A thin (11-20)-oriented layer of IrRhNi2Al4 (~8 Å thick ({110} of the parent cubic lattice)) was studied in N12, where its near-Fermi-level density of states (DOS, window half-width ≈ 0.2 eV) equals 0.440 states/eV per atom. Within AM05, a (101) slab of Ta2Ru (#123) (12.1 Å thin film) is found to have a near-Fermi-level density of states (DOS, window half-width ≈ 0.2 eV) of 0.948 states/eV per atom. Sn2Se3 (#167) was studied in r2SCAN meta-GGA, where its near-Fermi-level density of states (DOS, window half-width ≈ 0.2 eV) equals 0.579 states/eV per atom. A (110) slab of LaScPd2 (#123) (9.5 Å thin film) was studied in r2SCAN+SOC, where its near-Fermi-level density of states (DOS, window half-width ≈ 0.2 eV) equals 0.715 states/eV per atom. Zr3NbGa2C2 (#156) was studied in HLE17, where its near-Fermi-level density of states (DOS, window half-width ≈ 0.2 eV) equals 0.397 states/eV per atom. A (11-20) slab of Ti2SnN (#160) (9.2 Å thin film) was studied in HSE06 hybrid DFT, where its near-Fermi-level density of states (DOS, window half-width ≈ 0.2 eV) equals 0.358 states/eV per atom. Within DFT-LDA, a thin (101)-oriented layer of VCu2 (~10 Å thick ({331} of the parent cubic lattice), outermost Cu replaced by Au) is found to have a near-Fermi-level density of states (DOS, window half-width ≈ 0.2 eV) of 1.029 states/eV per atom and a highest spin magnetic moment among all atomic sites of 0.002 μ_B. Within HSE06 hybrid DFT, a (100) slab of PtPd6Au2 (#12) (12.5 Å thin film) is found to have a near-Fermi-level density of states (DOS, window half-width ≈ 0.2 eV) of 0.848 states/eV per atom. Within HSE03, the (110) surface of Ti4IrCu (P4/mmm) (4.2 Å film) is found to have a near-Fermi-level density of states (DOS, window half-width ≈ 0.2 eV) of 0.923 states/eV per atom. A (110) slab of Zr3RuO (#63) (12.6 Å thin film) was studied in GGA-PBEsol, where its near-Fermi-level density of states (DOS, window half-width ≈ 0.2 eV) equals 0.786 states/eV per atom. A (11-20) slab of BaIrO3 (#186) (11.4 Å thin film) was studied in TASK, where its near-Fermi-level density of states (DOS, window half-width ≈ 0.2 eV) equals 0.439 states/eV per atom. A (100) slab of VCoGe (#62) (14.9 Å thin film) was studied in BEEF-vdW, where its near-Fermi-level density of states (DOS, window half-width ≈ 0.2 eV) equals 0.704 states/eV per atom.